Within r2SCAN ΔSCF, an O atom (neighbours Ga at 1.85 Å (which has 4 O), Ga at 1.99 Å (5 O), In at 2.23 Å (6 O), In at 2.47 Å (5 O); 3.33 Å from the defect) at an O vacancy (charge +2; the missing O was bonded to 2 Ga and 1 Zn; nearest metals Zn at 2.3 Å, Ga at 2.5 Å, Ga at 2.7 Å, In at 3.3 Å and Ga at 3.8 Å) in amorphous InGaZnO4 of low density (5.24 g/cm³) (remark: not checked against measurements; a learned potential made the glass; includes a lasting rearrangement of the glass; without the cell's charged background, about 0.2 eV higher per unit of positive charge) is found to have a core-level O 1s binding-energy shift (relative to its element's mean in the defect-free film) of -0.01 eV.